Simulation summary

formula, symmetry, case, functional, remark, result
Hf4ZrC5, R-3m, "neutral Zr-on-Hf antisite (site 2 of 2), 30-atom cell, from the pure elements", PBEsol, doubtful: it includes the strain energy of another functional's geometry, ΔE_f 0.15 eV
NbSe2Br2, -, "Hf_Nb in a sheet, 1 in every 6 substituted", HSE06@PBE, -, CBM depth below vacuum 3.77 eV
ordered W0.5Mo0.5N, P3m1, "Va_N× (site 2 of 4), 32 atoms per supercell, pure elements as reference", PBE, -, ΔE_f 1.10 eV
IrPtSi2(100) surface, Pmn21, 5.3-Å-thick slab, LDA, doubtful: it includes the strain energy of another functional's geometry, surface formation energy 2.29 J/m2